DFT results

| formula | space group | system | method | remark | result |
|---|---|---|---|---|---|
| Zr5Zn4Al | P4/mmm | - | PBEsol | - | electronic DOS in a window of about ±0.2 eV centered on the Fermi energy 0.674 states/eV per atom |
| Be2F3I | Cm | +1% uniaxial strain along [010] | rev-vdW-DF2 | - | cell volume per atom 19.1 Å^3/atom |
| TiNi2In | P4/mmm | - | r2SCAN | without LO-TO splitting | top zone-centre optical mode 288 cm⁻¹ |
| Mo2VReTe8 | Imm2 | -1% biaxial strain in the (010) plane | HSE06 | - | calculated band-gap energy 1.04 eV |
| Rb2MnI6 | Fm-3m | - | vdW-DF2 | doubtful: it includes the strain energy of another functional's geometry | formation enthalpy -1.34 eV per atom |
| CuAgAl2S2Te2 | C2 | P1 order with 50% unlike pairs | OFR2 | doubtful: it includes the strain energy of another functional's geometry | energy per atom referenced to the P1-ordered phase with 67% unlike pairs 21.00 meV atom⁻¹ |
| Bi3AsTe6 | R3m | - | HSE06 | - | calculated band-gap energy 0.60 eV |
| AuLi2S2 | I4/mmm | - | vdW-DF | - | electronic DOS in a window of about ±0.2 eV centered on the Fermi energy 0.454 states/eV per atom |
| Fe2PdAl2B2 | Cmmm | -2.4% biaxial strain in the (001) plane | PBEsol+DMFT | - | maximum long-time d-shell magnetic moment in the paramagnetic phase 0.663 μB; max. d-shell μ_inst 1.766 μB; ratio of the quasiparticle effective mass to the band mass 2.007 |
| TaPd2Au | I4/mmm | - | HSE06 | - | calculated band-gap energy 0.00 eV |
| ordered Ga0.5Al0.5As | P3m1 | - | PET-OMat-S+D3(BJ) (machine-learned potential) | - | cell volume per atom 22.8 Å^3/atom |
| RuNiCu3Al5 | P4mm | - | r2SCAN | - | cell volume per atom 12.8 Å^3/atom |
| ordered TaW0.2Mo0.8 | P4/mmm | - | GAM | - | electronic DOS in a window of about ±0.2 eV centered on the Fermi energy 0.838 states/eV per atom |
| BaLaPd2P2 | P-3m1 | - | r2SCAN | - | cell length a 4.243 angstrom; c-axis lattice parameter 8.756 angstrom; calculated density 6.702 g/cm³; average nearest-neighbour interatomic distance 2.722 angstrom; minimum distance from Ba to its nearest neighbors 3.378 angstrom; maximum first-shell bond length around barium 3.423 angstrom |
| Au2PdSn4 | R-3m | - | PBEsol | - | cell volume per atom 22.6 Å^3/atom |
| Pb3Zn3S2Se4 | Cm | on the lattice of Cd3Zn3S2Se4 | HSE06 | - | average nearest-neighbour interatomic distance 2.506 angstrom; average nearest-neighbor distance at the 4-coordinate Pb site 2.886 angstrom |